## HFeO₂ (space group Pmn2₁)
DFT-PBEsol results
remark: doubtful
minimum first-shell coordination distance d_min of H: 1.091 Å
longest H bond length in the first coordination shell: 1.091 Å